{"compound": "methylated amorphous SiO2 with 2.8 × 10¹⁴ Si-CH3/cm² and 1.4 × 10¹⁴ OH/cm² (SiOCH model)", "system": "reaction CH3O3S* + H* → MeSO3H at a full inhibitor layer of methanesulfonic acid (bound by MeSO3H + OH* → CH3SO3* + H2O; 0.7 per nm²), 1.45 nm² periodic slab model", "method": "HSE06-D3(BJ)//r²SCAN+rVV10", "remark": "r2SCAN+rVV10 missed its lab check on layers' densities and losses; a lower path may exist; one patch of a glass that a learned potential made; the products lie above the transition state; the saddle may be that of another motion; the slab may have a lower form", "energy barrier to reaction [eV]": 1.06}
{"compound": "clean Ge(001)-2x1 with its in-plane lattice constant changed by −1.5%", "system": "reaction GeH4(g) → GeH3* + H* (dissociative adsorption) at the two atoms of one dimer (bare Ge and bare Ge), 2.48 nm² simulation cell", "method": "rev-vdW-DF2//r²SCAN+rVV10", "remark": "r2SCAN+rVV10 missed its lab check on barriers", "forward reaction barrier from the adsorbed state [eV]": 0.70, "ETS relative to separated reactants [eV]": 0.41, "reverse activation energy [eV]": 1.70, "overall reaction barrier, maximum energy rise from any state to a subsequent state [eV]": 0.70}
{"compound": "amorphous Si3N4 with 4.3 NH2 and 4.3 NH per nm²", "system": "etch step (*N)3SiF + HF(g) + NH3(g) → (*N)2SiF2 + *NH + NH3(g) (HF breaking the Si-N back bond, with NH3 as the proton's relay), at the Si that starts bonded to F at 1.61, N at 1.74, N at 1.74 and N at 1.75 Å, whose 1.74 Å bond breaks, 1.16 nm² cell", "method": "r²SCAN+rVV10", "remark": "this method missed its lab check on barriers; a higher saddle may lie on the way; its edge-sharing tetrahedra may be unusually reactive; one patch of a glass that a learned potential made; one site of one small amorphous model; the surface is metastable, as it has a lower form", "ΔE‡ relative to the adsorbed reactants [eV]": 2.11, "TS energy relative to isolated reactants [eV]": 0.62, "reverse activation barrier with respect to the adsorbed final state [eV]": 2.11}
{"compound": "Si(100)-(2×1), with one H on each dimer atom", "system": "etch step (*Si)2SiF2 + HF(g) + NH3(g) → (*Si)SiF3 + *SiH + NH3(g) (HF breaking the Si-Si back bond, with NH3 as the proton's relay; once the site has reacted with 1 HF), 1.18 nm² cell", "method": "r²SCAN+rVV10", "remark": "this method missed its lab check on barriers", "intrinsic barrier from the adsorbed state [eV]": 0.55, "transition state energy with respect to the separated reactants [eV]": -0.49, "reverse barrier height referenced to the adsorbed products [eV]": 1.04}
{"compound": "aminated monoclinic HfO2 (001), bearing 3.8 bridging NH2 per nm² and 3.8 bridging OH per nm²", "system": "etch step *Hf + *OH + HCl(g) → *Hf-Cl + H2O(g) (HCl turning OH into H2O), in-plane supercell area: 1.06 nm2", "method": "RPBE//r²SCAN+rVV10", "remark": "not checked against measurements; the surface is metastable, as it has a lower form", "intrinsic barrier from the adsorbed state [eV]": 0.29, "transition state energy with respect to the separated reactants [eV]": 0.40}
{"compound": "amorphous Al2O3 slab with a surface OH density of 7.2 nm⁻² bearing the O-Ru(CO)3(tmm·H)* species from addition of Ru(tmm)(CO)3 to O-H*", "system": "reaction Ru(CO)3(tmm·H)* + H2 → RuH(CO)3* + tmm·H2, 1.11 nm² periodic slab model", "method": "rev-vdW-DF2//r²SCAN+rVV10", "remark": "not checked against measurements; one patch of a glass that a learned potential made; the precursor's own reaction is doubtful; the slab has a lower form", "transition-state energy relative to the adsorbed state [eV]": 1.42, "ETS relative to the separated reactants [eV]": 1.30, "final-state energy with products adsorbed, relative to reactants at infinite separation [eV]": -0.42, "ΔE, separated reactants → separated products [eV]": 1.06, "annealed-surface reaction energy, separated reactants to separated products [eV]": -0.53, "desorption energy of the gaseous by-product [eV]": 1.48}
{"compound": "otherwise clean Si(001)-(2×1) with one C substituent in the nearest equivalent top site unbonded to the site", "system": "reaction GeH3* → GeH2* + H* (decomposition of an adsorbed fragment; the group's H moves to a surface Si atom that is three or more bonds from its site, and its Ge atom bonds to a surface Si atom that is bonded to its site) at the two atoms of one dimer (Si-GeH3 and Si-H), 2.36 nm² simulation cell", "method": "HSE06-D3(BJ)//r²SCAN+rVV10", "remark": "r2SCAN+rVV10 missed its lab check on barriers; a bare dimer is flat rather than buckled in some state; a higher saddle may lie on the way; a spin crossing wasn't calculated; a structure isn't fully relaxed", "ΔE‡ [eV]": 0.86, "reverse activation energy [eV]": 0.84}
{"compound": "bare TiN(100)", "system": "reaction [C6H4N3]* + MoO2Cl2 → Cl* + [C6H4N3]MoO2Cl* at a full inhibitor layer of benzotriazole (bound by benzotriazole → C6H4N3* + ½ H2; 5.0 per nm²), less one molecule per cell,, 1.78 nm² cell", "method": "rev-vdW-DF2//r²SCAN+rVV10", "remark": "not checked against measurements; an unconfirmed saddle; its electronic state is in doubt", "transition-state energy relative to the adsorbed state [eV]": 1.77}